Calculated properties

According to PBEsol + a Boltzmann size-effect model, LiCu₂Si (Fm3̄m) (no grain boundaries, completely diffuse surface scattering, orientation average) (remark: not checked against measurements; its bulk resistivity comes from a calculation that missed its lab check) has a square-wire resistivity at 295 K (5 nm wide) of 22.7 μΩ cm, a square-wire resistivity at 295 K (10 nm wide) of 14.0 μΩ cm, a square-wire resistivity at 295 K (20 nm wide) of 9.48 μΩ cm and a square-wire resistivity at 295 K (50 nm wide) of 6.77 μΩ cm. At the r2SCAN + a Boltzmann size-effect model level, YCu₂Si₂ (I4/mmm) ((101) single crystal, transport along [010], fully diffuse surface scattering (p = 0)) (remark: not checked against measurements; its bulk resistivity comes from a calculation that missed its lab check) shows a square-wire resistivity at 295 K (5 nm wide) of 49.5 μΩ cm, a square-wire resistivity at 295 K (10 nm wide) of 29.4 μΩ cm and a square-wire resistivity at 295 K (20 nm wide) of 19.3 μΩ cm. At the r2SCAN + a Boltzmann size-effect model level, Ru₂Si (Pnma) (single-crystalline, (101) top surface, in-plane current with I ⟂ [010], specularity parameter p = 0 at all surfaces) (remark: not checked against measurements; its bulk resistivity comes from a calculation that missed its lab check) shows a square-wire resistivity at 295 K (5 nm wide) of 88.5 μΩ cm, a square-wire resistivity at 295 K (10 nm wide) of 68.5 μΩ cm and a square-wire resistivity at 295 K (20 nm wide) of 58.8 μΩ cm. At the r2SCAN + a Boltzmann size-effect model level, TiNiSi-type ScRuSi (single-crystalline, (101) top surface, in-plane current with I ⟂ [010], specularity parameter p = 0 at all surfaces) (remark: not checked against measurements; its bulk resistivity comes from a calculation that missed its lab check) shows a square-wire resistivity at 295 K (5 nm wide) of 141 μΩ cm, a square-wire resistivity at 295 K (10 nm wide) of 119 μΩ cm and a square-wire resistivity at 295 K (20 nm wide) of 109 μΩ cm. At the r2SCAN + a Boltzmann size-effect model level, Li₂AgSn (F4̄3m) ((110) single crystal, transport along [11̄0], fully diffuse surface scattering (p = 0)) (remark: not checked against measurements; its bulk resistivity comes from a calculation that missed its lab check) shows a square-wire resistivity at 295 K (5 nm wide) of 33.8 μΩ cm, a square-wire resistivity at 295 K (10 nm wide) of 21.1 μΩ cm and a square-wire resistivity at 295 K (20 nm wide) of 14.7 μΩ cm. At the RPBE + a Boltzmann size-effect model level, Cr3Si-type Mo₃Sn (no grain boundaries, completely diffuse surface scattering, orientation average) (remark: not checked against measurements; its bulk resistivity comes from a calculation that missed its lab check) shows a square-wire resistivity at 295 K (5 nm wide) of 38.9 μΩ cm, a square-wire resistivity at 295 K (10 nm wide) of 28.9 μΩ cm, a square-wire resistivity at 295 K (20 nm wide) of 24.1 μΩ cm and a square-wire resistivity at 295 K (50 nm wide) of 21.4 μΩ cm. According to r2SCAN + a Boltzmann size-effect model, ScNi (Pm-3m) ((001) top surface, current in that plane and perpendicular to [100], single crystal with fully diffuse surfaces) (remark: not checked against measurements; its bulk resistivity comes from a calculation that missed its lab check) has a square-wire resistivity at 295 K (5 nm wide) of 16.2 μΩ cm, a square-wire resistivity at 295 K (10 nm wide) of 12.4 μΩ cm and a square-wire resistivity at 295 K (20 nm wide) of 10.3 μΩ cm. At the r2SCAN + a Boltzmann size-effect model level, Al2NiSc (Cmcm) ((011) top surface, current along [100], single crystal with fully diffuse surfaces) (remark: not checked against measurements; its bulk resistivity comes from a calculation that missed its lab check) shows a square-wire resistivity at 295 K (5 nm wide) of 26.9 μΩ cm, a square-wire resistivity at 295 K (10 nm wide) of 19.1 μΩ cm and a square-wire resistivity at 295 K (20 nm wide) of 15.1 μΩ cm. At the r2SCAN + a Boltzmann size-effect model level, CaNi2P2 (I4/mmm) ((111) top surface, current along [1-10], single crystal with fully diffuse surfaces) (remark: not checked against measurements; its bulk resistivity comes from a calculation that missed its lab check) shows a square-wire resistivity at 295 K (5 nm wide) of 47.0 μΩ cm, a square-wire resistivity at 295 K (10 nm wide) of 33.0 μΩ cm and a square-wire resistivity at 295 K (20 nm wide) of 25.5 μΩ cm. According to r2SCAN + a Boltzmann size-effect model, CrB-type HfAl (Cmcm) ((001) single crystal, transport along [100], fully diffuse surface scattering (p = 0)) (remark: not checked against measurements; its bulk resistivity comes from a calculation that missed its lab check) has a square-wire resistivity at 295 K (5 nm wide) of 22.1 μΩ cm, a square-wire resistivity at 295 K (10 nm wide) of 18.0 μΩ cm and a square-wire resistivity at 295 K (20 nm wide) of 16.0 μΩ cm. At the PBEsol + a Boltzmann size-effect model level, LuPdAl (P6̄2m) ((112̄0) single crystal, transport along [0001], fully diffuse surface scattering (p = 0)) (remark: not checked against measurements; its bulk resistivity comes from a calculation that missed its lab check; the lattice has imaginary phonons at 295 K in one or more functionals) shows a square-wire resistivity at 295 K (5 nm wide) of 22.3 μΩ cm, a square-wire resistivity at 295 K (10 nm wide) of 19.5 μΩ cm and a square-wire resistivity at 295 K (20 nm wide) of 18.1 μΩ cm. According to r2SCAN + a Boltzmann size-effect model, NiAs-type CuSn ((101̄1) single crystal, transport along [1̄21̄0], fully diffuse surface scattering (p = 0)) (remark: not checked against measurements; its bulk resistivity comes from a calculation that missed its lab check) has a square-wire resistivity at 295 K (5 nm wide) of 24.7 μΩ cm, a square-wire resistivity at 295 K (10 nm wide) of 14.9 μΩ cm and a square-wire resistivity at 295 K (20 nm wide) of 9.98 μΩ cm. According to r2SCAN + a Boltzmann size-effect model, D022 Al₃Nb (Al3Ti-type (D0_22) monocrystal with (110) top facet, current flow along [11̄1], zero surface specularity) (remark: not checked against measurements; its bulk resistivity comes from a calculation that missed its lab check) has a square-wire resistivity at 295 K (5 nm wide) of 170 μΩ cm, a square-wire resistivity at 295 K (10 nm wide) of 101 μΩ cm and a square-wire resistivity at 295 K (20 nm wide) of 64.0 μΩ cm. According to RPBE + a Boltzmann size-effect model, A15 Mo₃Ge (no grain boundaries, completely diffuse surface scattering, orientation average) (remark: not checked against measurements; its bulk resistivity comes from a calculation that missed its lab check) has a square-wire resistivity at 295 K (5 nm wide) of 35.2 μΩ cm, a square-wire resistivity at 295 K (10 nm wide) of 25.7 μΩ cm, a square-wire resistivity at 295 K (20 nm wide) of 21.0 μΩ cm and a square-wire resistivity at 295 K (50 nm wide) of 18.4 μΩ cm. At the r2SCAN + a Boltzmann size-effect model level, Al₈Mo₃ (C2/m) ((010) single crystal, transport along [100], fully diffuse surface scattering (p = 0)) (remark: not checked against measurements; its bulk resistivity comes from a calculation that missed its lab check; it has a gap in HSE06, so may be no metal) shows a square-wire resistivity at 295 K (5 nm wide) of 995 μΩ cm, a square-wire resistivity at 295 K (10 nm wide) of 619 μΩ cm and a square-wire resistivity at 295 K (20 nm wide) of 414 μΩ cm. At the r2SCAN + a Boltzmann size-effect model level, Mg₂Cu₃Si (P6₃/mmc) (single-crystalline, (0001) top surface, in-plane current with I ⟂ [112̄0], specularity parameter p = 0 at all surfaces) (remark: not checked against measurements; its bulk resistivity comes from a calculation that missed its lab check) shows a square-wire resistivity at 295 K (5 nm wide) of 58.3 μΩ cm, a square-wire resistivity at 295 K (10 nm wide) of 33.3 μΩ cm and a square-wire resistivity at 295 K (20 nm wide) of 20.9 μΩ cm.